Formula, Symmetry, System, Functional, Result
Sr2HfSnO6, "I4/m, tetragonal", -, PBE, formation energy -2.82 eV per atom
Hf4ZrN5, R-3m, at 9 GPa, PBEsol, volume 11.1 Å³ per atom